First-principles data

We ran PET-MAD-S 1.6+D3(BJ) (machine-learned potential) on ordered Mg0.5Zn0.5O (I41/amd) (-0.75% biaxial strain in the (001) plane) and found that its strain energy is 0.978 meV atom⁻¹ and its mean in-plane normal stress in the tension-positive convention is -2.271 GPa.
When zinc-blende AlAs (F-43m) (+0.75% biaxial strain in the (001) plane) is calculated with r²SCAN, the strain energy is 0.945 meV atom⁻¹ and the mean in-plane normal stress in the tension-positive convention is 0.880 GPa.
We ran GGA-PBEsol on SiO2 (P21/c) (+0.75% biaxial strain in the (100) plane) and found that its strain energy is -1.423 meV atom⁻¹ and its mean in-plane normal stress in the tension-positive convention is 0.381 GPa.
We ran r²SCAN on CuBC4N4 (P-43m) (-4.5% uniaxial strain along [001], other dimensions held) and found that its strain energy is 7.642 meV atom⁻¹ and its uniaxial stress σ (positive in tension) is -3.532 GPa.
When YPdP (P63/mmc) (+3% biaxial strain in the (0001) plane) is calculated with vdW-DF2, the strain energy is 22.32 meV atom⁻¹ and the mean in-plane normal stress in the tension-positive convention is 5.934 GPa.
We ran GGA-PBEsol on Cu2CdSnTe4 (I-42m) (+1.6% uniaxial strain along [001], other dimensions held) and found that its strain energy is 1.586 meV atom⁻¹ and its uniaxial stress σ (positive in tension) is 1.070 GPa.
When B35 FeGe (-3.6% uniaxial strain along [1-100]) is calculated with PET-OMat-S (machine-learned potential), the strain energy is 12.36 meV atom⁻¹ and the uniaxial stress σ (positive in tension) is -7.446 GPa.
We ran r²SCAN+rVV10 on tetragonal scheelite BiVO4 (+3% biaxial strain in the (110) plane) and found that its strain energy is 13.54 meV atom⁻¹ and its mean in-plane normal stress in the tension-positive convention is 4.917 GPa.
We ran SevenNet-l3i5 (machine-learned potential) on Y2BiO2 (I4/mmm) (-2.4% biaxial strain in the (100) plane) and found that its strain energy is 6.655 meV atom⁻¹ and its mean in-plane normal stress in the tension-positive convention is -2.142 GPa.
We ran BEEF-vdW on InSbSeTe2 (C2/m) (+1% uniaxial strain along [010]) and found that its strain energy is 0.445 meV atom⁻¹ and its uniaxial stress σ (positive in tension) is 0.437 GPa.
When HgZn4Se2Te3 (R3m) (+2.4% uniaxial strain along [11-20], other dimensions held) is calculated with r²SCAN, the strain energy is 3.995 meV atom⁻¹ and the uniaxial stress σ (positive in tension) is 1.896 GPa.
When CsLiGeF6 (P312) (-3% biaxial strain in the (0001) plane) is calculated with BEEF-vdW, the strain energy is 6.683 meV atom⁻¹ and the mean in-plane normal stress in the tension-positive convention is -1.776 GPa.
We ran r²SCAN+D4 on InAl2P2As (I-4m2) (-3% biaxial strain in the (110) plane) and found that its strain energy is 15.99 meV atom⁻¹ and its mean in-plane normal stress in the tension-positive convention is -3.869 GPa.
We ran HSE on In2Te (C2/m) (-3% biaxial strain in the (001) plane) (remark: doubtful) and found that its strain energy is 13.83 meV atom⁻¹ and its mean in-plane normal stress in the tension-positive convention is -1.570 GPa.
When Ir2CoNi (C2/m) (+1.5% uniaxial strain along [100], other dimensions held) is calculated with MACE-MPA-0 (machine-learned potential), the strain energy is 4.071 meV atom⁻¹ and the uniaxial stress σ (positive in tension) is 6.546 GPa.
We ran GGA-PBEsol on Ca4AsSeSCl (I-4m2) (-0.5% uniaxial strain along [100]) and found that its strain energy is 0.218 meV atom⁻¹ and its uniaxial stress σ (positive in tension) is -0.580 GPa.
When AgAlSe2 (P-4m2) (+1.5% biaxial strain in the (001) plane, other dimensions held) is calculated with r²SCAN+SOC, the strain energy is 4.197 meV atom⁻¹ and the mean in-plane normal stress in the tension-positive convention is 1.789 GPa.
When SeS (P1) (+3% biaxial strain in the (010) plane) is calculated with r²SCAN+D3(BJ) (remark: doubtful: it relaxed to a cell whose proportions differ from the given one's by over 8%), the strain energy is 7.835 meV atom⁻¹ and the mean in-plane normal stress in the tension-positive convention is 1.626 GPa.
We ran PET-OMat-S+D3(BJ) (machine-learned potential) on Sb2O3 (P21/c) (-1.2% biaxial strain in the (010) plane) and found that its strain energy is 1.578 meV atom⁻¹ and its mean in-plane normal stress in the tension-positive convention is -1.316 GPa.
We ran r²SCAN on zinc-blende BeO (+3% biaxial strain in the (001) plane, other dimensions held) and found that its strain energy is 17.69 meV atom⁻¹ and its mean in-plane normal stress in the tension-positive convention is 13.55 GPa.
We ran GGA-PBEsol on BaZnO2 (Cmcm) (-1% biaxial strain in the (010) plane) and found that its strain energy is 1.665 meV atom⁻¹ and its mean in-plane normal stress in the tension-positive convention is -1.784 GPa.
When ScAl2N3 (I-4m2) (-2.25% uniaxial strain along [100]) is calculated with r²SCAN, the strain energy is 5.147 meV atom⁻¹ and the uniaxial stress σ (positive in tension) is -6.220 GPa.
We ran LDA on zincblende MgTe (-1% biaxial strain in the (111) plane) and found that its strain energy is 1.354 meV atom⁻¹ and its mean in-plane normal stress in the tension-positive convention is -0.666 GPa.
When Ge2STe (Cm) (-0.5% biaxial strain in the (001) plane) is calculated with LDA, the strain energy is 0.288 meV atom⁻¹ and the mean in-plane normal stress in the tension-positive convention is -0.414 GPa.
When CsRbCd2P2 (P4mm) (+1.6% biaxial strain in the (001) plane) is calculated with rev-vdW-DF2, the strain energy is 2.682 meV atom⁻¹ and the mean in-plane normal stress in the tension-positive convention is 0.891 GPa.
We ran rev-vdW-DF2 on In3GaSe2S2 (R3m) (+2% biaxial strain in the (0001) plane) and found that its strain energy is 5.395 meV atom⁻¹ and its mean in-plane normal stress in the tension-positive convention is 1.592 GPa.
When B-type Sc2O3 (C2/m) (+1.5% uniaxial strain along [001]) is calculated with rigid-ion Morse (force field), the strain energy is 2.598 meV atom⁻¹ and the uniaxial stress σ (positive in tension) is 4.812 GPa.
We ran r²SCAN on GeTe2 (Fdd2) (+3% biaxial strain in the (001) plane) and found that its strain energy is 6.922 meV atom⁻¹ and its mean in-plane normal stress in the tension-positive convention is 0.934 GPa.
When Ga3AlAs2Sb2 (R3m) (+2% uniaxial strain along [1-100]) is calculated with Hartree-Fock, the strain energy is 4.059 meV atom⁻¹ and the uniaxial stress σ (positive in tension) is 2.439 GPa.
We ran EAM (force field) on L10 NiFe (P4/mmm) (+3% uniaxial strain along [100]) and found that its strain energy is 5.066 meV atom⁻¹ and its uniaxial stress σ (positive in tension) is 4.467 GPa.
When hexagonal diamond Si (P63/mmc) (+1.5% biaxial strain in the (0001) plane) is calculated with PET-OMat-S (machine-learned potential), the strain energy is 6.113 meV atom⁻¹ and the mean in-plane normal stress in the tension-positive convention is 3.003 GPa.
When SiTe2 (I-42d) (+1.6% uniaxial strain along [001], other dimensions held) is calculated with PET-OMat-S (machine-learned potential), the strain energy is 0.533 meV atom⁻¹ and the uniaxial stress σ (positive in tension) is 0.291 GPa.